r2SCAN gives orthorhombic Ni₂GeTe (No. 59) a position of the reflectivity dip of 450 nm and a R_min at the reflectivity dip of 37 %.
r2SCAN predicts that hexagonal Sc₂Ir₃Al (No. 194) has a position of the reflectivity dip of 540 nm and a R_min at the reflectivity dip of 48 %.